Simulation summary

Task: estimate the Boltzmann equation in the hybrid HSE06 result for LiGeAsO₅ [C2/m, monoclinic] (temperature: 300).
Answer: mean lattice thermal conductivity at 300 K by the Boltzmann equation in HSE06 3.27 W/(m K), lattice thermal conductivity in HSE06 at 300 K in the worst direction 0.81 W/(m K), ratio of the lattice thermal conductivity in HSE06 at 300 K in the best direction to that in the worst 6.1, mean width of the phonons, as a share of their frequency, in HSE06 at 300 K 6.4 % and share of the lattice thermal conductivity that is tunnelling between modes at 300 K by the Boltzmann equation in HSE06 17.72 %

Q: What does DFT (r2SCAN) give for the (1 0 0) face of MgAl₂Ta₂O₉ [Cc, monoclinic] (remark: may be polar)?
A: The surface energy is 1.5 J/m².

Task: estimate the DFT (r2SCAN) result for the (101̄2) face of LaNiP [P6₃/mmc, hexagonal] (ISPIN = 1).
Answer: work function 3.1 eV

Task: estimate the DFT (r2SCAN) result for ZnBe₂Se₃ [Imm2, orthorhombic].
Answer: density 4.69 g/cm³, energy above competing phases 14 meV/atom and cohesive energy 3.67 eV/atom

Q: What does hybrid DFT (HSE06) give for CuPdO₂ [I4₁22, tetragonal] (temperature: 300) (remark: without scattering by spins)?
A: The lattice thermal conductivity in its best direction at 300 K by the Boltzmann equation in HSE06 is 77.29 W/(m K), the mean lattice thermal conductivity with one isotope of each element at 300 K by the Boltzmann equation in HSE06 is 80.84 W/(m K), the lattice thermal conductivity along a at 300 K by the Boltzmann equation in HSE06 is 77.29 W/(m K), the lattice thermal conductivity along b at 300 K by the Boltzmann equation in HSE06 is 77.29 W/(m K) and the lattice thermal conductivity along c at 300 K by the Boltzmann equation in HSE06 is 72.51 W/(m K).

Q: What does DFT (r2SCAN) give for Ca4MgAl10C10 [R3m]?
A: The formation energy is -0.3 eV per atom.

Task: estimate the r²SCAN+U result for MgFeAlO4 [Imma] (temperature: 300) (remark: without scattering by spins).
Answer: lattice thermal conductivity in its best direction at 300 K by the Boltzmann equation in r2SCAN+U 33.17 W/(m K), mean lattice thermal conductivity with one isotope of each element at 300 K by the Boltzmann equation in r2SCAN+U 32.33 W/(m K), lattice thermal conductivity along a at 300 K by the Boltzmann equation in r2SCAN+U 31.35 W/(m K), lattice thermal conductivity along b at 300 K by the Boltzmann equation in r2SCAN+U 31.21 W/(m K) and lattice thermal conductivity along c at 300 K by the Boltzmann equation in r2SCAN+U 33.17 W/(m K)

Q: What does DFT (r2SCAN) give for the (1 1 0) face of TiPdPb [Fmm2, orthorhombic]?
A: The work function is 4.0 eV.

Q: What does r²SCAN+rVV10 give for Li₁₇Mg₅Pd₇Ge₇Te₄ [R3m, rhombohedral]?
A: The redness a* less yellowness b* is 21.

Q: What does DFT (r2SCAN) give for cristobalite-type boron arsenate (temperature: 300)?
A: The lattice thermal conductivity along c at 300 K by the Boltzmann equation in r2SCAN is 37.51 W/(m K).

Q: What does DFT (r2SCAN) give for D022 HfAl3 [I4/mmm]?
A: The width of the hyperbolic range of photon energy is 0.00 eV, the chroma C* is 5, the lightness L* is 78, the redness a* is -3, the yellowness b* is -4 and the least plasma energy over polarisations is 4.74 eV.

Task: estimate the DFT (r2SCAN) result for Ni₃Si₂ [P3̄m1, trigonal].
Answer: net magnetic moment 0.0 μB per atom

Task: estimate the phonons alone in r²SCAN, at 300 K result for Hf₂CdN [P6₃/mmc, hexagonal].
Answer: mean free path of electrons at 300 K 7.8 nm

Q: What does DFT (r2SCAN) give for Ni3Zn3Ge4 [Im-3m]?
A: The formation energy is -0.1 eV per atom.

Q: What does DFT (r2SCAN) give for the (10-1) surface of La2SiO5 [P21/c]?
A: The surface energy is 0.8 J/m².

Q: What does DFT (r2SCAN) give for NaLiSrMgF₆ [Pc, monoclinic]?
A: The formation energy is -3.6 eV per atom.

Q: What does r²SCAN+rVV10 give for the (1 1 0) face of NaMg₄Ag₃Sb₄ [P4̄3m, cubic]?
A: The work function is 4.1 eV.

Q: What does r²SCAN, for the best-conducting or the mean polarisation give for CaDyTe₂ [P4/mmm, tetragonal] (remark: above a zero of ε1 at 1.69 eV that is too damped to count)?
A: The energy of the lowest plasmon for the best-conducting or the mean polarisation is 15.23 eV.

Task: estimate the DFT (r2SCAN) result for Sc₂TaMnC₄ [P6₃/mmc, hexagonal].
Answer: largest atomic moment 2.41 μB, magnetisation 0.00 T, size of the spin polarisation at Fermi level 0.00 % and lead of parallel spins over the best other order -54.2 meV per magnetic atom

Q: What does r²SCAN+U give for Cu₂MgO₄ [P2/m, monoclinic]?
A: The volume is 12 Å³ per atom.

Task: estimate the SCAN result for KBa₂CrMo₂O₉ [P3̄m1, trigonal].
Answer: formation energy -2.6 eV per atom

Q: What does r²SCAN+rVV10 give for PbBiTe₂ [R3̄m, rhombohedral]?
A: The formation energy is -0.2 eV per atom.

Task: estimate the the tool for HSE06 with many-body dispersion result for 3R-niobium disulfide (scheme: MBD-FI, parts: layers).
Answer: exfoliation energy in HSE06 without a dispersion term -3.3 meV/Å²

Q: What does DFT (r2SCAN) give for ZrGeSi [Cmcm, orthorhombic]?
A: The formation energy is -0.6 eV per atom.

Q: What does r²SCAN+DMFT at 600 K with no U on the anions, paramagnetic, from the conductivity under 0.5 eV give for Sr₇Ru₃O₁₃ [Pbam, orthorhombic]?
A: The plasma energy of the conductivity under 0.5 eV by DMFT is 2.57 eV.

Task: estimate the r²SCAN+rVV10 result for ordered CsW₁.₅Mo₁.₅Te₃ [P6̄, hexagonal] (temperature: 300).
Answer: lattice thermal conductivity in its best direction at 300 K by the Boltzmann equation in r2SCAN 5.16 W/(m K), mean lattice thermal conductivity with one isotope of each element at 300 K by the Boltzmann equation in r2SCAN 2.15 W/(m K), share of the heat-carrying phonons' scattering that is by four-phonon collisions at 300 K by the Boltzmann equation in r2SCAN 5.7 %, free path beyond which half of the heat is carried at 300 K by the Boltzmann equation in r2SCAN 29.6 nm, lattice thermal conductivity along a at 300 K by the Boltzmann equation in r2SCAN 0.58 W/(m K) and lattice thermal conductivity along b at 300 K by the Boltzmann equation in r2SCAN 0.58 W/(m K)

Q: What does DFT (r2SCAN) give for boron monosulfide [C2/m, monoclinic]?
A: The formation energy is -0.4 eV per atom.

Q: What does r²SCAN+U give for HoRhO₃ [P2₁/m, monoclinic]?
A: The bulk modulus is 164 GPa.

Q: What does r²SCAN+rVV10 give for In₄Ge(PF₆)₄Cl₂ [C2, monoclinic]?
A: The density is 3.34 g/cm³, the energy above competing phases is 70 meV/atom and the cohesive energy is 3.99 eV/atom.

Q: What does r²SCAN+rVV10 give for WSb₂ [C2/m, monoclinic]?
A: The bulk modulus is 126 GPa.

Task: estimate the DFT (r2SCAN) result for Cs3SrSiS4Br [P21/c].
Answer: shear modulus 7 GPa and Young's modulus 18 GPa

Task: estimate the rev-vdW-DF2 result for GeSbSe [C2/m, monoclinic].
Answer: density 5.34 g/cm³, energy above competing phases 110 meV/atom and states at Fermi level 0.05 per eV per atom